Computed values

| Crystal | Symmetry | Functional | Result | experiment |
|---|---|---|---|---|
| half-Heusler TiCoAs | F-43m | PET-OMat-S+D3(BJ) (machine-learned potential) | Voigt–Reuss–Hill shear modulus 90.84 GPa; Young's modulus (Voigt–Reuss–Hill average) 232.2 GPa; elastic stiffness constant C11 288.7 GPa; elastic stiffness constant C12 117.0 GPa; elastic stiffness constant C44 94.34 GPa; Poisson's ratio (Voigt–Reuss–Hill average) 0.278 | - |
| Sc3BSn | Pm-3m, cubic | PET-OMAD-S (machine-learned potential) | Voigt–Reuss–Hill shear modulus 68.47 GPa; Young's modulus (Voigt–Reuss–Hill average) 161.6 GPa; elastic stiffness constant C11 198.2 GPa; elastic stiffness constant C12 27.01 GPa; elastic stiffness constant C44 58.96 GPa; Poisson's ratio (Voigt–Reuss–Hill average) 0.180 | - |
| Al2GaP2As | I-4m2 | GFN1-xTB (tight binding) | Voigt–Reuss–Hill shear modulus 35.08 GPa; Young's modulus (Voigt–Reuss–Hill average) 89.85 GPa; elastic stiffness constant C11 122.9 GPa; elastic stiffness constant C12 29.57 GPa; elastic stiffness constant C13 52.69 GPa; elastic stiffness constant C33 98.28 GPa | - |
| TiSiC2 | P3m1, trigonal | PET-OMAD-S (machine-learned potential) | Voigt–Reuss–Hill shear modulus 79.00 GPa; Young's modulus (Voigt–Reuss–Hill average) 206.7 GPa; elastic stiffness constant C11 323.1 GPa; elastic stiffness constant C12 109.5 GPa; elastic stiffness constant C13 131.7 GPa; elastic stiffness constant C33 235.8 GPa | - |
| KI | Fm-3m, cubic | LDA | Voigt–Reuss–Hill shear modulus 7.38 GPa; Young's modulus (Voigt–Reuss–Hill average) 19.22 GPa; elastic stiffness constant C11 40.85 GPa; elastic stiffness constant C12 3.87 GPa; elastic stiffness constant C44 3.54 GPa | shear modulus = 5.91 GPa (rock salt, single crystal, 300 K, Hill average of single-crystal constants, ultrasonic pulse), Young's modulus = 14 GPa, C11 = 27 GPa (single crystal, 298 K), C12 = 4.3 GPa (adiabatic), C44 = 3.7 GPa (295 K) |
| chalcopyrite CuGaS2 | I-42d | PBEsol | Voigt–Reuss–Hill shear modulus 37.99 GPa; Young's modulus (Voigt–Reuss–Hill average) 99.58 GPa; elastic stiffness constant C11 118.5 GPa; elastic stiffness constant C12 71.57 GPa; elastic stiffness constant C13 72.21 GPa | - |
| Pb3CdTe4 | R-3m | PBEsol | Voigt–Reuss–Hill shear modulus 19.35 GPa; Young's modulus (Voigt–Reuss–Hill average) 51.14 GPa; elastic stiffness constant C11 72.28 GPa; elastic stiffness constant C12 33.45 GPa; elastic stiffness constant C13 38.05 GPa | - |
| Sr4TeSe3 | Pm-3m, cubic | PET-OMAD-S (machine-learned potential) | Voigt–Reuss–Hill shear modulus 25.88 GPa; Young's modulus (Voigt–Reuss–Hill average) 65.28 GPa; maximum zone-centre vibrational frequency of the computational cell 169.9 cm⁻¹; formation energy referenced to the Fm-3m phases of SrSe and SrTe 30.11 meV/atom; Poisson's ratio (Voigt–Reuss–Hill average) 0.261; longitudinal sound speed in the polycrystalline material 4.118 km s⁻¹ | - |